{"formula": "amorphous HfO2 surface bearing 6.7 OH groups per nm²", "case": "reaction [C6H5N]H* + ZnEt2 → [C6H5N]ZnEt* + C2H6 (ZnEt2 = diethylzinc) at a full inhibitor layer of aniline (bound by aniline + OH* → C6H6N* + H2O; 4.2 per nm²), lateral cell area 1.19 nm², under 10 Pa of gas", "xc": "transition-state theory on ωB97M-V//r²SCAN+rVV10", "remark": "not checked against measurements; one patch of a glass that a learned potential made; with estimated vibrations", "log10 of the rate constant of the reaction from the adsorbed state in s⁻¹ (250 °C)": -6.3}
{"formula": "native oxide of tungsten, modeled as amorphous WO3 with 4.1 OH per nm²", "case": "reaction O-H* + HfCl4 → O-HfCl3* + HCl at a full inhibitor layer of butylphosphonic acid (bound by BuPO3H2 + OH* → PC4H10O3* + H2O; 1.4 per nm²), lateral cell area 1.46 nm², under 10 Pa of gas", "xc": "transition-state theory on ωB97M-V//r²SCAN+rVV10", "remark": "not checked against measurements; one patch of a glass that a learned potential made; with estimated vibrations", "log10 of the rate constant of the reaction from the adsorbed state in s⁻¹ (250 °C)": 5.6}